Computed values

* gas-phase silylation reaction Nb(N(CH₃)₂)5 + Si₂H₆ → Nb(N(CH₃)₂)4(SiH₃) + SiH₃N(CH₃)₂: PBE0-D3(BJ)//ωB97X-D3(BJ) (remark: not checked against measurements) ΔH‡(298 K) relative to separated reactants on the singlet surface 101.1 kJ mol⁻¹
* the gas-phase ligand exchange MoF5 + SiCl4 → MoClF4 + SiCl3F: ωB97M-V//ωB97X-D3(BJ) (remark: not checked against measurements) ΔH‡(298 K) relative to separated reactants on the doublet surface 28.1 kJ mol⁻¹
* gas-phase oxidative addition Ru(Me-amd)2(CO) + CH3OH → RuH(Me-amd)2(CH3O)(CO), Me-amd: N,N'-dimethylacetamidinate: r²SCAN-D4//ωB97X-D3(BJ) (remark: the same calculation in ωB97M-V missed its lab check on activation energies; part of the path wasn't followed, so the barrier may be higher) ΔH‡(298 K) relative to separated reactants on the singlet surface 35.1 kJ mol⁻¹
* protolytic cleavage of a ligand from Co(CH₂CHCH₂)(CO)₃ by CH₃CH(CH₃)OH yielding Co(CH₃CH(CH₃)O)(CO)₃ and CH₃CHCH₂ in the gas phase: ωB97M-V//ωB97X-D3(BJ) (remark: this method missed its lab check on activation energies) transition-state enthalpy relative to the separated reactants at 298 K for the triplet pathway 97.2 kJ mol⁻¹
* the gas-phase oxidative addition MoHCp(CO)2 + Si2H6 → MoH(SiH3)2Cp(CO)2: PW6B95-D3(BJ)//ωB97X-D3(BJ) (remark: the same calculation in ωB97M-V missed its lab check on activation energies) ΔH‡(298 K) relative to separated reactants on the singlet surface -45.1 kJ mol⁻¹
* the gas-phase protolysis SiH3N(CH3)2 + CH3SH → SiH3SCH3 + HN(CH3)2: r²SCAN-D4//ωB97X-D3(BJ) (remark: the same calculation in ωB97M-V missed its lab check on activation energies; part of the path wasn't followed, so the barrier may be higher) ΔH‡(298 K) relative to separated reactants on the singlet surface 48.3 kJ mol⁻¹
* the gas-phase protolysis MgCp2 + HI → MgCpI + CpH: PBE0-D3(BJ)//ωB97X-D3(BJ) (remark: the same calculation in ωB97M-V missed its lab check on activation energies) ΔH‡(298 K) relative to separated reactants on the singlet surface 15.7 kJ mol⁻¹
* protolytic cleavage of a ligand from AlH(CH₃)₂ by HN(CH₃)₂ yielding Al(N(CH₃)₂)(CH₃)₂ and H₂ in the gas phase: CCSD(T)//ωB97X-D3(BJ) (remark: the same calculation in ωB97M-V missed its lab check on activation energies) ΔH‡(298 K) relative to separated reactants on the singlet surface -4.4 kJ mol⁻¹